DFT results

clean Ru(0001), surface Ru atom (bonded to H and 9 Ru; level with the adsorbate-free surface's top heavy atom) beside intact adsorbed Hf(NEtMe)4, areal coverage of 0.63 per square nanometer / PBEsol ΔSCF on r2SCAN+rVV10 geometries (remark: its lab check passed, but had no case like this) / Ru 3d5/2 core-level binding energy (CLBE, Fermi-level reference, aligned to one measured peak): 279.71 eV / binding energy offset of the ruthenium 3d5/2 photoemission peak from the substrate's own peak: -0.28 eV